Simulation summary

DFT-LDA run on chalcopyrite AgAlSe2(110), 4.2 Å thick film finished: EA = 3.64 eV
DFT (PBE) run on AlInGa4Se6, freestanding sheet (remark: doubtful) finished: EA = 4.01 eV